Simulation summary

crystal  system  theory  remark  result
Re-doped Σ5 (310)[001] symmetric tilt grain boundary of bcc W  one solute atom per 0.79 nm²  RPBE  only its sign in r2SCAN was checked against measurements  Rice-Wang embrittlement energy per solute atom, signed negative for embrittlers and positive for cohesion enhancers, solute at its lowest-energy site on either fracture surface 0.07 eV
Bi solute at the Σ9(114)[1-10] STGB in bcc Mo  one solute atom per 0.84 nm²  RPBE  only its sign in r2SCAN was checked against measurements  Rice-Wang embrittlement energy per solute atom, signed negative for embrittlers and positive for cohesion enhancers, solute at its lowest-energy site on either fracture surface -2.76 eV
B at the fcc Cu Σ27(115)[1-10] symmetric tilt grain boundary  one solute atom per 1.00 nm²  r2SCAN  only its sign was checked against measurements  Rice-Wang embrittlement energy per solute atom, signed negative for embrittlers and positive for cohesion enhancers, solute at its lowest-energy site on either fracture surface -0.01 eV; ΔW_sep (solute at its lowest-energy fracture-surface site) 0.00 J/m²
Co substituting for Mo at the (114)[1-10] symmetric tilt grain boundary in C11b MoSi2  one solute atom per 0.81 nm²  RPBE  not checked against measurements; the fracture surfaces are metastable  Rice-Wang embrittlement energy per solute atom, signed negative for embrittlers and positive for cohesion enhancers, solute at its lowest-energy site on either fracture surface -1.09 eV